Computed values

When Sr2Ni3PtGe4 (space group P-4m2) is calculated with r²SCAN, the width of hyperbolic range is 0.00 eV and the mean interband ε2 from 800 to 2500 nm is 39.
We ran r²SCAN on LaY2Rh3 (space group P-3m1) and found that its colour CIELAB (L*) is 72, its colour CIELAB (a*) is 5, its colour CIELAB (b*) is 2 and its colour CIELAB (C*) is 6.
When Sc$_{3}$Pt$_{2}$AuIn$_{3}$ (space group P$\bar{6}$2m, no. 189) is calculated with r²SCAN, the interband ε2 (3 eV) is 14 and the interband ε2 (5 eV) is 8.4.
We ran r²SCAN+rVV10 shifted to the HSE06 gap on C$_{18}$H$_{10}$O$_{4}$ (space group P$\bar{1}$, no. 2) and found that its refractive index at 589 nm (at 14° from a) is 1.60, its refractive index at 589 nm (at 33° from b) is 2.13 and its refractive index at 589 nm (at 60° from c) is 5.56.
When Rb2CuBrF6 (space group I4/mmm) is calculated with r²SCAN, the electron effective mass is 1.20 m_e.
We ran r²SCAN+U on CsFeF$_{4}$ (space group Pmma, no. 51) and found that its energy above hull is 0.0 meV/atom and its density is 4.38 g/cm³.
We ran r²SCAN on CrNb$_{3}$S$_{6}$ (space group P6$_{3}$22, no. 182) and found that its states at the Fermi level per eV per atom of its element (Cr 3d) is 0.35, its states at the Fermi level per eV per atom of its element (Nb 4d) is 0.20 and its states at the Fermi level per eV per atom of its element (S 3p) is 0.043.
When Cs$_{2}$TlLaBr$_{6}$ (space group P2$_{1}$/c, no. 14) is calculated with r²SCAN+rVV10, the formation energy is -1.9 eV/atom.